Computed values

Within r2SCAN+rVV10, polar Pca2₁ HfO₂ containing Sr on 6.25% of cation sites together with compensating O-site vacancies on 3.12% of O sites ((111) layer strained biaxially by -2%, random alloy modelled by a single Hf₃₀Sr₂O₆₂ SQS, no domain walls, long axis as 1 and polarization direction as 3, fluorite taken as the nonpolar reference) is found to have a clamped-ion term e33^(0) of 0.53 C m⁻², an e33 (internal-strain contribution) of -2.36 C m⁻² and a C33 (clamped-ion) of 454 GPa.